DFT-r2SCAN predicts that Ni on La's site in hexagonal La2O3 [P-3m1] (net spin 6 μB at charge +3 and 5 μB at charge +2) (remark: the same atoms are lower as another defect; the spin is unsure; one charge would lose its carrier to a band; such values missed their lab check) has a 1D effective phonon energy ħΩ, charge +3, +3/+2 CCD of 11 meV, a reorganisation energy λ for q = +2, starting at the q = +3 equilibrium geometry of 0.67 eV, a dimensionless Huang–Rhys coupling constant S for the defect relaxing in charge state +2 from its charge +3 geometry of 34, a 1D effective phonon energy ħΩ, charge +2, +3/+2 CCD of 13 meV and a PL band width W(0 K) for electron capture by the +3 state of 0.34 eV. DFT-HSE06 gives the Al_Ga-Li_Ga associate in alpha-gallium nitride (net magnetization 2 μB (q = 0), 1 μB (q = -1)) (remark: such values missed their lab check) a 1D effective phonon energy ħΩ, charge 0, 0/-1 CCD of 34 meV, a reorganisation energy λ for q = -1, starting at the q = 0 equilibrium geometry of 0.66 eV, a dimensionless Huang–Rhys coupling constant S for the defect relaxing in charge state -1 from its charge 0 geometry of 14 and a 1D effective phonon energy ħΩ, charge -1, 0/-1 CCD of 42 meV. DFT-r2SCAN predicts that interstitial N in HfZrO4 [Pc] (net spin 0 μB at charge +5 and 1 μB at charge +4, in a metastable form at charge +5) (remark: one charge is never the lowest (negative U); an unsure charge correction; one charge would lose its carrier to a band; a lower structure may be missing; such values missed their lab check) has a 1D effective phonon energy ħΩ, charge +5, +5/+4 CCD of 33 meV, a reorganisation energy λ for q = +4, starting at the q = +5 equilibrium geometry of 1.46 eV, a dimensionless Huang–Rhys coupling constant S for the defect relaxing in charge state +4 from its charge +5 geometry of 36, a 1D effective phonon energy ħΩ, charge +4, +5/+4 CCD of 36 meV and a PL band width W(0 K) for electron capture by the +5 state of 0.48 eV. DD-r2SCAN gives the Li_Zn-N_O associate in IGZO [P2/m] (ordered cation arrangement, at the O site with 2 Ga and 2 Zn nearest neighbours, mean distance 2.03 Å, net magnetization 1 μB in charge state +3 and 2 μB in charge state +2, metastable structure in charge state +3) (remark: it has rearranged away from the named sites; one charge is never the lowest (negative U); such values missed their lab check) a 1D effective phonon energy ħΩ, charge +3, +3/+2 CCD of 31 meV, a reorganisation energy λ for q = +2, starting at the q = +3 equilibrium geometry of 1.63 eV, a dimensionless Huang–Rhys coupling constant S for the defect relaxing in charge state +2 from its charge +3 geometry of 43, a 1D effective phonon energy ħΩ, charge +2, +3/+2 CCD of 35 meV and a PL band width W(0 K) for electron capture by the +3 state of 0.60 eV. DFT-HSE06 gives the Li_Al defect in α-aluminum oxide (net magnetization 2 μB (q = +2), 1 μB (q = +1)) (remark: such values missed their lab check) a 1D effective phonon energy ħΩ, charge +2, +2/+1 CCD of 58 meV, a reorganisation energy λ for q = +1, starting at the q = +2 equilibrium geometry of 1.41 eV, a dimensionless Huang–Rhys coupling constant S for the defect relaxing in charge state +1 from its charge +2 geometry of 19 and a 1D effective phonon energy ħΩ, charge +1, +2/+1 CCD of 67 meV. DFT-HSE06 predicts that the Sc_Sn defect in rutile tin dioxide (net magnetization 1 μB (q = 0), 0 μB (q = -1)) (remark: such values missed their lab check) has a 1D effective phonon energy ħΩ, charge 0, 0/-1 CCD of 27 meV, a reorganisation energy λ for q = -1, starting at the q = 0 equilibrium geometry of 1.28 eV, a dimensionless Huang–Rhys coupling constant S for the defect relaxing in charge state -1 from its charge 0 geometry of 35, a 1D effective phonon energy ħΩ, charge -1, 0/-1 CCD of 32 meV and a PL band width W(0 K) for electron capture by the 0 state of 0.54 eV. DFT-HSE06 predicts that the Cr_Cd defect in sphalerite-type cadmium telluride (net magnetization 3 μB (q = +1), 4 μB (q = 0)) (remark: such values missed their lab check) has a 1D effective phonon energy ħΩ, charge +1, +1/0 CCD of 8 meV, a reorganisation energy λ for q = 0, starting at the q = +1 equilibrium geometry of 0.22 eV, a dimensionless Huang–Rhys coupling constant S for the defect relaxing in charge state 0 from its charge +1 geometry of 23, a 1D effective phonon energy ħΩ, charge 0, +1/0 CCD of 9 meV and a PL band width W(0 K) for electron capture by the +1 state of 0.12 eV. DD-r2SCAN predicts that Ga on Zr's site in monoclinic ZrO2 [P21/c] (net spin 2 μB at charge +1 and 1 μB at charge 0, in a metastable form at charge +1) (remark: the same atoms are lower as another defect; such values missed their lab check) has a 1D effective phonon energy ħΩ, charge +1, +1/0 CCD of 32 meV, a reorganisation energy λ for q = 0, starting at the q = +1 equilibrium geometry of 1.32 eV, a dimensionless Huang–Rhys coupling constant S for the defect relaxing in charge state 0 from its charge +1 geometry of 32, a 1D effective phonon energy ħΩ, charge 0, +1/0 CCD of 36 meV and a PL band width W(0 K) for electron capture by the +1 state of 0.58 eV. DD-r2SCAN predicts that Ga on Ti's site in rutile TiO2 [P42/mnm] (net spin 2 μB at charge +1 and 1 μB at charge 0) (remark: depends on the cell's size; such values missed their lab check) has a 1D effective phonon energy ħΩ, charge +1, +1/0 CCD of 29 meV, a reorganisation energy λ for q = 0, starting at the q = +1 equilibrium geometry of 1.36 eV, a dimensionless Huang–Rhys coupling constant S for the defect relaxing in charge state 0 from its charge +1 geometry of 36, a 1D effective phonon energy ħΩ, charge 0, +1/0 CCD of 33 meV and a PL band width W(0 K) for electron capture by the +1 state of 0.53 eV. HISS predicts that the V_Sb defect in gallium antimonide-I (net magnetization 1 μB (q = 0), 0 μB (q = -1)) (remark: one charge is never the lowest (negative U); the same atoms are lower as another defect; one vibration describes it poorly; such values missed their lab check) has a 1D effective phonon energy ħΩ, charge 0, 0/-1 CCD of 8 meV, a dimensionless Huang–Rhys coupling constant S for the defect relaxing in charge state -1 from its charge 0 geometry of 46 and a 1D effective phonon energy ħΩ, charge -1, 0/-1 CCD of 9 meV. HISS gives the La_Zr defect in zircon-type ZrSiO4 (net magnetization 2 μB (q = +1), 1 μB (q = 0)) (remark: such values missed their lab check) a 1D effective phonon energy ħΩ, charge +1, +1/0 CCD of 38 meV, a reorganisation energy λ for q = 0, starting at the q = +1 equilibrium geometry of 1.51 eV, a dimensionless Huang–Rhys coupling constant S for the defect relaxing in charge state 0 from its charge +1 geometry of 31, a 1D effective phonon energy ħΩ, charge 0, +1/0 CCD of 44 meV and a PL band width W(0 K) for electron capture by the +1 state of 0.66 eV. DFT-HSE06 gives the Al_Ti defect in tetragonal STO [I4/mcm] (net magnetization 1 μB (q = 0), 0 μB (q = -1)) (remark: one charge is never the lowest (negative U); depends on the cell's size; may include a distortion of the host itself; such values missed their lab check) a 1D effective phonon energy ħΩ, charge 0, 0/-1 CCD of 30 meV, a reorganisation energy λ for q = -1, starting at the q = 0 equilibrium geometry of 1.18 eV, a dimensionless Huang–Rhys coupling constant S for the defect relaxing in charge state -1 from its charge 0 geometry of 29, a 1D effective phonon energy ħΩ, charge -1, 0/-1 CCD of 34 meV and a PL band width W(0 K) for electron capture by the 0 state of 0.56 eV. DFT-HSE06 gives P on S's site in zinc-blende ZnS [F-43m] (net spin 0 μB at charge +1 and 1 μB at charge 0) (remark: one vibration describes it poorly; such values missed their lab check) a 1D effective phonon energy ħΩ, charge +1, +1/0 CCD of 32 meV, a dimensionless Huang–Rhys coupling constant S for the defect relaxing in charge state 0 from its charge +1 geometry of 110 and a 1D effective phonon energy ħΩ, charge 0, +1/0 CCD of 26 meV. DFT-HSE06 gives the Ca_Hf-V_O associate in monoclinic hafnia [P2_1/c] (on O bonded to 3 Hf at 2.08 Å on average, magnetization 0 μB per cell at charge +2 and 1 μB per cell at charge +1, not the lowest-energy form at charge +2) (remark: may be a broken-symmetry spin state; one charge is never the lowest (negative U); such values missed their lab check) a 1D effective phonon energy ħΩ, charge +2, +2/+1 CCD of 25 meV, a reorganisation energy λ for q = +1, starting at the q = +2 equilibrium geometry of 1.28 eV, a dimensionless Huang–Rhys coupling constant S for the defect relaxing in charge state +1 from its charge +2 geometry of 38, a 1D effective phonon energy ħΩ, charge +1, +2/+1 CCD of 28 meV and a PL band width W(0 K) for electron capture by the +2 state of 0.54 eV. DFT-r2SCAN gives the In_Si-Fe_i associate in diamond cubic silicon (net magnetization 4 μB (q = +1), 3 μB (q = 0)) (remark: one charge would lose its carrier to a band; such values missed their lab check) a 1D effective phonon energy ħΩ, charge +1, +1/0 CCD of 19 meV, a reorganisation energy λ for q = 0, starting at the q = +1 equilibrium geometry of 0.06 eV, a dimensionless Huang–Rhys coupling constant S for the defect relaxing in charge state 0 from its charge +1 geometry of 3.2 and a 1D effective phonon energy ħΩ, charge 0, +1/0 CCD of 20 meV. DFT-r2SCAN gives the C_Si-Ti_Si associate in beta-silicon nitride (M_tot = 1 μ_B at q = +1, M_tot = 0 μ_B at q = 0, metastable state at q = 0) (remark: such values missed their lab check) a 1D effective phonon energy ħΩ, charge +1, +1/0 CCD of 54 meV, a reorganisation energy λ for q = 0, starting at the q = +1 equilibrium geometry of 0.87 eV, a dimensionless Huang–Rhys coupling constant S for the defect relaxing in charge state 0 from its charge +1 geometry of 13, a 1D effective phonon energy ħΩ, charge 0, +1/0 CCD of 59 meV and a PL band width W(0 K) for electron capture by the +1 state of 0.61 eV.